Within r²SCAN+rVV10, Cl2 adsorbed on bare GaN(10-10) (coverage 1.01 per nm², intact) (remark: at best metastable, as a reacted form is lower in r2SCAN+rVV10) is found to have a shortest bond from adsorbate Cl to surface Ga of 2.34 Å and a largest change in Cl-Cl bond length on adsorption of 0.218 Å.
TiCl<sub>4</sub> adsorbed on the clean β-Ga<sub>2</sub>O<sub>3</sub>(010) surface (coverage 0.73 per nm², intact) was studied in r²SCAN+rVV10 (remark: partly dissociated, with a bond stretched by over 18%; the surface is metastable, as it has a lower form; a bond of the surface opens), where its shortest bond from adsorbate Cl to surface Ga equals 2.25 Å, its shortest bond from adsorbate Ti to surface O equals 1.93 Å and its largest change in Ti-Cl bond length on adsorption equals 0.502 Å.